Within DD-r2SCAN, a substitutional nitrogen impurity at the oxygen site in bixbyite In2O3 in Ia-3 (net magnetization 1 μB (q = +2), 0 μB (q = +1)) (remark: one charge is never the lowest (negative U); such values missed their lab check) is found to have a vertical photoionization energy (electron release from charge +1) of 2.75 eV.

Within optB88-vdW//rev-vdW-DF2, the reaction Ru(acac)2(CO)2* + O* → Ru(acac)2(CO)* + CO2* on Ru(0001) precovered with 5.0 O per nm² (1.59 nm² cell, acac: acetylacetonate) (remark: the same calculation in rev-vdW-DF2 missed its lab check on clean surfaces' barriers; the barrier may be too low, as DFT didn't follow the whole path; DFT didn't follow the whole path) is found to have an activation barrier from the separately adsorbed reactants of 1.53 eV.

Within PBEsol ΔSCF on r2SCAN geometries, a complex of a substitutional nitrogen impurity at the oxygen site and a substitutional niobium impurity at the hafnium site in m-HfO2 (charge 0, on the O site with 4 Hf at 2.14 to 2.25 Å, atom: N with 1 Nb at 1.94 Å and 3 Hf at 2.19 to 2.27 Å, part of the defect) (remark: such values missed their lab check) is found to have a core-level N 1s binding-energy shift (relative to N on O's site at charge -1) of 0.72 eV.

Within DFT-r2SCAN, a Zn atom (neighbours O at 1.93, 1.96 and 1.99 Å; H at 1.63 Å; nearest metal In at 3.12 Å; 1.63 Å from the defect) at an O vacancy holding two H (charge +2; as one H on metal and a hydroxyl; the missing O was bonded to 1 In, 1 Ga and 1 Zn; nearest metals Zn at 1.9 Å, Ga at 1.9 Å, In at 2.3 Å, Ga at 3.3 Å and In at 3.7 Å) in amorphous In-Ga-Zn oxide (In:Ga:Zn = 3:2:1) (remark: not checked against measurements; a learned potential made the glass; without the cell's charged background, about 0.2 eV higher per unit of positive charge; with the core hole its sign may differ) is found to have an initial-state Zn 1s binding-energy shift (relative to its element's mean in the defect-free film) of 1.09 eV and an initial-state Zn 1s binding-energy shift (relative to the same atom without the defect) of 0.78 eV.

A Si atom (bonded to 4 C at 1.73 to 1.95 Å; 2.8 Å from the defect's centre; 3.7 Å into the 4H-SiC from the interface at the Si face (0001) of 4H-SiC) at a Si vacancy (charge +2; 5.8 Å into the 4H-SiC from the interface at the Si face (0001) of 4H-SiC) in a stack of SiO2/4H-SiC (polar faces) was studied in HSE06 ΔSCF (remark: atoms' shifts narrowly missed their lab check; one small model of the interface; atoms move off their sites; the frozen core made Si's shifts 12% too large in test molecules), where its core-level Si 2p binding-energy shift (relative to the mean line inside the 4H-SiC without the defect) equals 0.38 eV.

a short-circuited W(110)/Hf0.5Zr0.5O2(001)/W(110) capacitor with a polar Pca2_1 film (film 8 cation planes thick, ordered alloying, bcc W at the film's in-plane lattice constant, sharp monodomain, cubic fluorite reference for P, Mo monolayer substituting the top electrode's film-side first plane, polarization pointing from the bottom interface toward the top) was studied in HSE06 band edges on the r2SCAN+rVV10 line-up (remark: this method missed its lab check), where its electron barrier (interface that the polarization points away from) equals 1.94 eV, its electron barrier (interface that the polarization points toward) equals 2.03 eV, its hole barrier (interface that the polarization points away from) equals 3.84 eV and its hole barrier (interface that the polarization points toward) equals 3.75 eV.

Within harmonic transition-state theory on RPBE//rev-vdW-DF2, the reaction Ni(CH2CHCH2)2* → Ni(CH2CHCH2)* + CH2CHCH2* on Al/Ni-terminated NiAl(110) precovered with 2.1 CH2CHCH2 per nm² (0.94 nm² cell) (remark: may be too fast, as any rise to the separated fragments isn't counted) is found to have a log10 of the reaction probability per collision from the gas (300 °C, if the layer doesn't block it) of -16.5.

A free-standing 0.71 nm thick (0001) film of WC in P-6m2 (5 atomic layers, both faces W-terminated, with 6.8 N atoms/nm² adsorbed in an ordered layer on the top face) was studied in DFT-r2SCAN, where its relaxed interlayer spacing (layers 1 and 2 from the top) equals 1.438 Å, its relaxed interlayer spacing (layers 2 and 3 from the top) equals 1.404 Å and its relaxed interlayer spacing (layers 3 and 4 from the top) equals 1.452 Å.

Within r2SCAN+rVV10, a single Au adatom on clean RuAl(110) (unreacted on the surface) (remark: this method missed its lab check; the program warned about an electronic state; the slab's magnetism may be an artefact) is found to have a binding energy against the free atom (positive if bound) of 3.67 eV.

Within DFT-r2SCAN, SiC in F-43m (fully relaxed (110)[001] shear deformation) is found to have a strain normal to the plane (at 1.4% shear strain) of 0.0 %, a strain normal to the plane (at 3.5% shear strain) of 0.0 %, a strain normal to the plane (at 7% shear strain) of 0.2 %, a strain normal to the plane (at 10.5% shear strain) of 0.4 %, a strain normal to the plane (at 14% shear strain) of 0.8 % and a strain normal to the plane (at 17.5% shear strain) of 1.5 %.

the reaction Si2H6* → 2 SiH3* on Si-terminated C54-TiSi2(111) precovered with 15.4 F per nm² (supercell area of 1.36 nm²) was studied in rev-vdW-DF2 (remark: this method missed its lab check on clean surfaces' barriers; the surface itself rearranges; the layer rearranges into a lower form than its reference; it may split as it lands; the layer has a lower arrangement that the search missed; counts from the reactant's rearranged layer; the top may be too high, as its layer is in a higher form than the reactant's; may include a further rebuilding of the surface; only an estimate, as no saddle converged), where its activation barrier from the adsorbed reactant equals 3.06 eV.

the reaction Ir(C2H4)2(Cp)* → Ir(cyclo[CCHCHCHCH])(C2H4)2* + H* on Ir(211) precovered with 1.6 (Cp) per nm² (1.82 nm² cell) was studied in rev-vdW-DF2 (remark: this method missed its lab check on clean surfaces' barriers), where its energy of the transition state relative to the gas-phase reactant equals -2.51 eV and its energy of the transition state less that on the clean surface, both relative to the gas equals 1.30 eV.

a shorted capacitor of wurtzite Al0.67Sc0.33N (0001) on Pt(111) and under Ti(0001) (8 cation planes thick, ordered alloy with zigzag chains of the rarer cation, fcc Pt and hcp Ti strained to fit the film, single domain, polarized toward the top interface) was studied in r2SCAN+rVV10 (remark: not checked against measurements), where its mean out-of-plane polar cation-anion offset in the bulk equals 0.50 Å.

Within HSE06 on r2SCAN+rVV10 geometries, Al0.75Sc0.25N in the flat-layer P6_3/mmc-type hexagonal structure (planarity imposed), cation sites 6.25% occupied by Si and 2.08% vacant for charge neutrality (epitaxial constraint: wurtzite-phase (0001), biaxial strain +3%, single quasirandom configuration, Al32Sc12Si3N48) (remark: this method missed its lab check) is found to have a computed band gap (counting any defect levels) of 3.1 eV.

Within DD-PBE0 on HSE06 geometries, Zr on Si's site next to Zr on Si's site in alpha-quartz SiO2 in P3221 (charge +1, spin 1/2, about C1 symmetry, nucleus: O with 1 Si at 1.62 Å and 1 Zr at 1.90 Å, 2.51 Å from the atom with the most spin) is found to have an isotropic ¹⁷O hyperfine coupling a of -7.99 MHz, an axial ¹⁷O hyperfine coupling b (A∥ = a + 2b) of -6.32 MHz, a quadrupole coupling eQVzz/h of ¹⁷O of -2.83 MHz and a net spin on the atom (in its Voronoi cell) of 0.031 electrons.

gaseous FeBr2 (name: iron dibromide) was studied in binary-encounter-Bethe (BEB) theory on G0W0 levels//ωB97X-D3(BJ) (remark: not checked against measurements), where its total electron-impact ionization cross section at 12 eV equals 0.532 Å², its total electron-impact ionization cross section at 15 eV equals 2.60 Å², its total electron-impact ionization cross section at 20 eV equals 5.54 Å², its total electron-impact ionization cross section at 30 eV equals 9.05 Å², its total electron-impact ionization cross section at 50 eV equals 11.5 Å² and its total electron-impact ionization cross section at 70 eV equals 11.8 Å².